a Pca2_1 Hf0.5Zr0.5O2 (110) slab in vacuum (8 cation layers) (polar axis c, Hf and Zr in alternate planes, in-plane lattice relaxed, with areas as cut, bare) was studied in LDA on r2SCAN+rVV10 geometries (remark: not checked against measurements), where its surface energy (mean of both faces) equals 1.78 J/m2, its energy relative to the bulk monoclinic (P21/c) phase equals 555.8 meV per cation, its energy of the crystal that it was cut from relative to the bulk monoclinic (P21/c) phase equals 43.9 meV per cation and its magnitude of the difference between its faces' vacuum levels equals 0.00 eV.

an unsupported 5-cation-layer ZrO2 (111) slab cleaved from the monoclinic P21/c phase (biaxially strained by -1.5%, no adsorbates) was studied in r2SCAN on r2SCAN+rVV10 geometries (remark: not checked against measurements), where its surface energy (mean of both faces, relative to the equally strained crystal) equals 1.28 J/m2, its energy relative to the bulk monoclinic (P21/c) phase without strain equals 406.7 meV per cation, its energy of the equally strained crystal that it was cut from relative to the bulk monoclinic (P21/c) phase without strain equals 22.4 meV per cation and its magnitude of the difference between its faces' vacuum levels equals 0.00 eV.

Within one-shot HSE06 on r2SCAN+rVV10 orbitals and geometries, an unsupported 8-cation-layer HfO2 (011) slab cleaved from the monoclinic P21/c phase (H2O adsorbed on both faces, 2 per 37 Å² on each) (remark: the same calculation in r2SCAN+rVV10 missed its lab check) is found to have a surface energy (mean of both faces, relative to the crystal and free H2O at 0 K) of 0.15 J/m2 and an energy change from the bare film (per H2O taken up, negative if favorable) of -1.701 eV.